| compound | case | method | remark | result |
|---|---|---|---|---|
| SiO₂/4H-SiC(1-100) interface with one nearby Si atom replaced by C | 2.0 Å into the 4H-SiC from interface 1, at a site bonded to 4 C | DFT-HSE06 | one site in one model | net spin moment (charge state +1) 1 μB; length of the C atom's shortest bond, to C (charge state +1) 1.497 Å; intrinsic atomic orbital (IAO) charge of the C atom (charge state +1) 0.20 e; largest Hirshfeld spin of one atom, on C (charge state +1) 0.59 μB |
| O vacancy with added F near the amorphous SiO₂/amorphous InGaZnO₄ interface | 3.1 Å into the amorphous InGaZnO4 from interface 2 | DFT-HSE06 | one site in one model | net spin moment (charge state +1) 0.00 μB; length of the F atom's shortest bond, to Zn (charge state +1) 2.052 Å; intrinsic atomic orbital (IAO) charge of the F atom (charge state +1) -0.61 e |
| O vacancy with added H near the amorphous Al₂O₃/amorphous InGaZnO₄ interface | 2.0 Å into the amorphous Al2O3 from interface 2 | DFT-HSE06 | one site in one model | net spin moment (charge state +1) 0.00 μB; length of the H atom's shortest bond, to Al (charge state +1) 1.588 Å; intrinsic atomic orbital (IAO) charge of the H atom (charge state +1) -0.23 e |